DFT results

| Crystal | System | Method | Remark | Result |
|---|---|---|---|---|
| the transition state for diffusion of O into the Ru(10-10) surface | the most weakly bound atom of an adsorbed layer of 10.1 O atoms/nm² (7 per cell), with the others left on the surface, between its most stable site up to 2.15 Å deep and that 2.15 to 4.3 Å deep | rev-vdW-DF2 | the saddle leads to a state with another adatom moved | maximum host-atom displacement induced by all O atoms in the cell 0.65 Å; E_strain of the host lattice (whole cell, due to all O atoms) 3.62 eV |
| adatom of oxygen on the IrSi(011) surface terminated by silicon atoms | axes b < a < c, the most weakly bound atom of an adsorbed layer of 10.2 O atoms/nm² (8 per cell), with the others left on the surface, most stable site | rev-vdW-DF2 | the layer reconstructs the surface, and other reconstructions may be lower | maximum host-atom displacement induced by all O atoms in the cell 3.02 Å; E_strain of the host lattice (whole cell, due to all O atoms) 10.38 eV |
| transition-state structure for F diffusing into the W(110) slab | F adlayer at 10.5 atoms nm⁻², 6 per cell, its weakest-bound atom between the most stable site no deeper than 2.15 Å and the most stable site 2.15–4.3 Å deep, other adatoms left on the surface | rev-vdW-DF2 | the saddle leads to a state with another adatom moved | maximum host-atom displacement induced by all F atoms in the cell 0.67 Å; E_strain of the host lattice (whole cell, due to all F atoms) 4.20 eV |
| transition state for diffusion of F into the Al-terminated θ-CuAl2(001) surface | F adlayer at 5.5 atoms nm⁻², 4 per cell, its weakest-bound atom between the most stable site no deeper than 2.15 Å and the most stable site 2.15–5 Å deep, other adatoms left on the surface | rev-vdW-DF2 | - | maximum host-atom displacement induced by all F atoms in the cell 0.75 Å; E_strain of the host lattice (whole cell, due to all F atoms) 1.28 eV |
| transition state for diffusion of S into the N-terminated ε-TaN(10-11) surface | 1.2 sulfur atoms per square nanometre, between its most stable site on the surface and its most stable site 2.15 to 4.3 Å down | rev-vdW-DF2 | the saddle leads to a state with a displaced host atom | maximum host-atom displacement Δr_max 1.56 Å; energy penalty for host lattice deformation 6.95 eV |
| F in a subsurface interstitial site of stepped Ir(211) | least tightly bound of 7 adsorbed F per cell (9.6 per nm²), incorporated at its most favorable site up to 2.15 Å into the slab, with the others kept on the surface | rev-vdW-DF2 | metastable, as a structure with a displaced host atom lies over 1 eV lower | maximum host-atom displacement induced by all F atoms in the cell 0.55 Å; E_strain of the host lattice (whole cell, due to all F atoms) 3.41 eV |